## Cu2O (space group Cmcm), (100) surface, 11.0 Å film
HSE12s results
calculated smallest direct gap: 2.483 eV
measured: bulk Cu2O (Pn-3m): band gap 2.2 eV (direct)

## IrRh3P8 (space group P1)
SevenNet-l3i5 (machine-learned potential) results
S-wave velocity of the polycrystalline material: 2.505 km s⁻¹
Debye temperature from elastic constants: 338.7 K

## tricesium hexafluoroscandate (space group Fm-3m)
DFT (LDA) results
volume: 21 Å^3/atom

## K5LiSb2 (space group R-3m), (11-20) face, 11.9 Å thick layer
HISS results
valence band maximum below the vacuum level: 3.1 eV

## Y4PtIn3, (110) slab, thickness ≈ 10 Å, indices referred to the ordered cell, Lu substituted for the outermost Y
HISS results
remark: doubtful: this k-mesh is coarse for a metal
WF: 3.7 eV

## Nb2Ru (space group P-3m1), (10-10) face, 15.6 Å thick layer
DFT (PBEsol) results
E_surf: 2.8 J/m2

## Y3Co2Sn3 (space group C2/m), (010) face, 6.5 Å thick layer
HSE12s results
WF: 4.2 eV

## InGaNAs (space group Pmc21), (110) face, 13.2 Å thick layer
DFT (PBEsol) results
E_surf: 0.7 J/m2

## Ca2SnGeTe4 (space group P2/m)
HSE12 results
calculated width of the largest electronic gap close to E_F: 1.798 eV
calculated energy gap between occupied and unoccupied states: 1.798 eV

## Sc2RhGa8 (space group Cmmm)
r2SCAN+SOC results
density of states within about 0.4 eV of the Fermi energy: 0.303 states/eV per atom

## ZrPd5In4 (space group P4/mmm), (110) face, 7.1 Å thick layer
DFT (PBEsol) results
WF: 4.4 eV

## Ra2SrCd6As6 (space group P-31m)
hybrid DFT (HSE06) results
enthalpy of formation: -0.7 eV per atom